Computed values

crystal, system, method, migration barrier in all three dimensions [eV]
fcc nickel, He_i migration, r2SCAN, 0.17